DFT results

At the DFT-r2SCAN level, CCa2Pd6 (Fm-3m) shows a density of 8.57 g/cm³, an energy above competing phases of 30 meV/atom, a cohesive energy of 4.52 eV/atom and a states at Fermi level of 0.19 per eV per atom.
According to DFT-r2SCAN, CdLiSb (F-43m) has a density of 5.36 g/cm³, an energy above competing phases of -47 meV/atom and a cohesive energy of 2.21 eV/atom.
At the DFT-r2SCAN level, B2CsO6P (Pna2_1) shows a density of 3.22 g/cm³, an energy above competing phases of 2 meV/atom and a cohesive energy of 5.88 eV/atom.
According to vdW-DF-cx, In2MoS2 (P63/mmc) has a density of 6.03 g/cm³, an energy above competing phases of 62 meV/atom and a states at Fermi level of 0.28 per eV per atom.
According to DFT-r2SCAN, BHO2 (P1) has a density of 2.61 g/cm³, an energy above competing phases of 52 meV/atom and a cohesive energy of 5.51 eV/atom. As measured, BHO2 (phase not stated) has a density of 2.486 g/cm³.
At the r2SCAN+U level, ordered W0.5Mo0.5O3 (P2_1/c) shows a density of 5.87 g/cm³ and an energy above competing phases of 3 meV/atom.
At the DFT-r2SCAN level, CaLa4Pb2GeBi (C2/m) shows a density of 7.23 g/cm³, a cohesive energy of 4.22 eV/atom and a states at Fermi level of 0.341 per eV per atom.
At the r2SCAN+rVV10 level, H3PO2 (C2) shows a density of 1.62 g/cm³, an energy above competing phases of 72 meV/atom and a cohesive energy of 3.74 eV/atom. Experimentally, H3PO2 (phase not stated) has a density of 1.49 g/cm³ (298 K).
At the DFT-r2SCAN level, ordered Hf0.5Ti0.5O2 (I4_1/a) (no spin) shows a density of 7.62 g/cm³. Experiment gives Hf0.5Ti0.5O2 (Pbcn) a density of 7.21 g/cm³.
At the DFT-r2SCAN level, C5TiV4 (R-3m) shows a density of 5.67 g/cm³, an energy above competing phases of 53 meV/atom, a cohesive energy of 6.77 eV/atom and a states at Fermi level of 0.36 per eV per atom.
At the rev-vdW-DF2 level, AsBi8Cu2Li (P3m1) shows a density of 8.86 g/cm³, an energy above competing phases of 114 meV/atom and a states at Fermi level of 0.204 per eV per atom.
At the DFT-r2SCAN level, Ba9O25Pb16S14Se2Ti2Zr6 (Fmm2) shows a density of 6.93 g/cm³, an energy above competing phases of 14 meV/atom and a cohesive energy of 5.31 eV/atom.